## an O vacancy with added NH near the interface of amorphous SiO2 on amorphous InGaZnO4 (model 2), 1.2 Å into the amorphous InGaZnO4 from interface 1
TASK results
remark: one site in one model; one charge is only metastable; the glass itself may hold the carrier; the same calculation in HSE06 missed its lab check
defect level (+1/0) above EV of a-InGaZnO4: -0.46 eV

## an O vacancy with added S near the interface of amorphous Al2O3 on amorphous InGaZnO4, 0.2 Å into the amorphous InGaZnO4 from interface 1
HSE06 results
remark: one site in one model; the glass itself may hold the carrier; this method missed its lab check
defect level (+2/0) above EV of a-InGaZnO4: 2.18 eV

## O-deficient site (V_O) with 2 F added, close to the a-HfO2/a-InGaZnO4 interface, 0.0 Å into the amorphous HfO2 from interface 1
r²SCAN results
remark: one site in one model; a metastable level in HSE06; includes a wider rearrangement of the stack; the same calculation in HSE06 missed its lab check
defect level (+2/+1) above EV of a-InGaZnO4: 0.97 eV
defect level (+1/0) above EV of a-InGaZnO4: 0.84 eV